HfAl [Cmcm, No. 63], off-stoichiometric, +0.2 at.% Al by PBEsol + transition-state theory with r2SCAN vibrations (remark: the same calculation in r2SCAN missed its lab check on diffusion in compounds; a lower path may exist) -> Arrhenius activation energy at 300 °C of the net-transport (not tracer) diffusivity of Al (along b) 3.96 eV, log10 of the net-transport (not tracer) diffusivity of Al in cm²/s at 100 °C (along b) -54.6, log10 of the net-transport (not tracer) diffusivity of Al in cm²/s at 300 °C (along b) -35.9, log10 of the net-transport (not tracer) diffusivity of Al in cm²/s at 400 °C (along b) -30.8